Ge(100)-(2×1):H with H–Ge–Ge–H dimers, surface Ge atom (bonded to H and 2 Ge, and to Mo of the adsorbate; 0.1 Å above the adsorbate-free surface's top heavy atom) beside reacted MoO2Cl2 (inserted into a surface Ge-Ge bond), 0.78 nm⁻² coverage by PBEsol ΔSCF on r²SCAN+rVV10 geometries (remark: its lab check passed, but had no case like this; a 3p hole stands in for the 3d one; other products may be lower) => binding energy Eb of the germanium 3d5/2 level with respect to the vacuum level of the surface without adsorbates (calibrated to one measured line) 33.64 eV, Ge 3d5/2 binding energy shift relative to the substrate peak -0.07 eV